(101)-oriented alpha-cristobalite SiO₂ with a silanol number of 4.9 OH/nm2 (all single silanols), reaction O-AlCl2* + H2O2 → O-AlCl(OOH)* + HCl (co-reactant's ligand exchange; following O-H* + AlCl3 → O-AlCl2* + HCl; the grafted Al is bonded to one O and one OH of the surface), in-plane supercell area of 1.63 nm²
functional: RPBE//r²SCAN+rVV10
remark: not checked against measurements
adsorption energy before reaction (negative if bound): -0.43 eV
reaction energy (from the separated reactants to the separated products): 0.25 eV
reaction energy (from the separated reactants to the adsorbed products, before desorption): 0.20 eV
desorption energy of the gaseous product: 0.06 eV

structurally amorphous Ru₆₀Mo₁₅N₂₅, prepared by the melt-quenching technique
functional: r²SCAN on PBEsol geometries
remark: a learned potential made the glass
density of states at the Fermi level: 0.71 states/(eV atom)

4H-SiC in P6₃mc, Si on the C site neighboring a Ti dopant on a Si site, 4H polytype, charge +1, spin 1/2, on the quasi-cubic site of C and the quasi-cubic site of Si, about C3v symmetry, nucleus: Ti with 4 C at 1.97 to 2.16 Å and 4 Si at 2.49 to 2.57 Å, part of the defect, 2.49 Å from the atom with the most spin
functional: PBEsol on HSE06 geometries
remark: transition-metal guests' couplings missed their lab check; the orbital term is left out, and may be large
axial ⁴⁷Ti hyperfine coupling b (A∥ = a + 2b): -5.03 MHz

adsorbate-free buckled-dimer Si(100)-p(2×2) surface, one impact of a neutral 25 eV Ar atom, incident at 30° from the normal, on a line that passes 0.69 Å from Si at the top and 1.27 Å from Si 1.4 Å below the top, slab at 0 K, at the moment of the greatest force on the projectile
functional: RPBE on r²SCAN geometries
remark: not checked against measurements; one trajectory, not a mean
potential energy (relative to the slab at rest and the projectile far away): 9.85 eV

BN in F-43m, Au on B's site
functional: G0W0 from r²SCAN + r²SCAN relaxation energies
remark: not converged with the cell's size; spin-orbit coupling matters here, and is left out; less sure for a partly filled d or f shell; the host's gap may be too narrow; not checked against measurements
transition level above valence band (-1/-2): 4.12 eV

bare Co(0001) slab, surface Co atom (bonded to 9 Co, and to O of the adsorbate; 0.2 Å above the adsorbate-free surface's top heavy atom) beside intact adsorbed BuOH, surface concentration Γ = 1.19 nm⁻²
functional: RPBE ΔSCF on r²SCAN+rVV10 geometries
remark: its lab check passed, but had no case like this; its calibration, in a metal, may not carry over; about the mean of a spin-split line
core-level Co 2p3/2 binding energy (from the Fermi level, calibrated to one measured line): 778.15 eV

amorphous In-Zn mixed oxide with a molar In-to-Zn ratio of 2:1, O atom (bonded to 3 In and 1 Zn at 2.02 to 2.22 Å), defect-free quenched configuration #5
functional: r²SCAN with semicore states
remark: such values missed their lab check; a learned potential made the glass; the sign means little, as η is near 1
quadrupole coupling C_Q of ¹⁷O: 1.71 MHz

the gas-phase oxidative addition PtCl2(CO) + GeH4 → PtH(GeH3)Cl2(CO)
functional: ωB97M-V//ωB97X-D3(BJ)
remark: this method missed its lab check on transition metals' reaction enthalpies; a species has a lower, rearranged form; the bond is only partly broken in the product
reaction enthalpy at 298 K: -121.6 kJ/mol
Gibbs energy of reaction at 100 °C and 1 bar: -68.6 kJ/mol
Gibbs energy of reaction at 200 °C and 1 bar: -54.2 kJ/mol
Gibbs energy of reaction at 300 °C and 1 bar: -39.9 kJ/mol
Gibbs energy of reaction at 400 °C and 1 bar: -25.7 kJ/mol

amorphous Ga-Zn mixed oxide with a molar Ga-to-Zn ratio of 2:1, Zn atom (neighbours O at 1.98, 2.00 and 2.01 Å; H at 1.63 Å; nearest metal Ga at 2.77 Å; 1.63 Å from the defect) at interstitial H (charge -1; as H on metal; nearest metals Zn at 1.6 Å, Ga at 1.8 Å, Ga at 2.9 Å, Zn at 3.1 Å and Zn at 3.2 Å)
functional: r²SCAN ΔSCF
remark: not checked against measurements; a learned potential made the glass; usually not the lowest form at this charge; without the cell's charged background, about 0.2 eV higher per unit of positive charge
core-level Zn 2p binding-energy shift (relative to its element's mean in the defect-free film): -0.11 eV

wurtzite AlN in P6₃mc, Ge dopant on an Al site neighboring interstitial N, charge +1, spin 1/2, about Cs symmetry, nucleus: N with 1 N at 1.34 Å, 1 Ge at 1.83 Å and 1 Al at 1.88 Å, part of the defect and with the most spin
functional: HSE06
net p spin on the atom (in its PAW sphere): 0.378 electrons

amorphous InGaZnO_x (In/Ga/Zn molar ratio 3/2/1), O atom (bonded to 3 In and 1 Zn at 1.95 to 2.22 Å), defect-free quenched configuration #8
functional: r²SCAN with semicore states
remark: such values missed their lab check; a learned potential made the glass
quadrupole coupling C_Q of ¹⁷O: 2.12 MHz

amorphous Ga-Zn oxide (Ga:Zn = 1:1), O atom (bonded to 2 Ga and 2 Zn at 1.88 to 2.32 Å), defect-free, quenched sample 5
functional: r²SCAN with semicore states
remark: such values missed their lab check; a learned potential made the glass; the sign means little, as η is near 1
quadrupole coupling C_Q of ¹⁷O: 2.59 MHz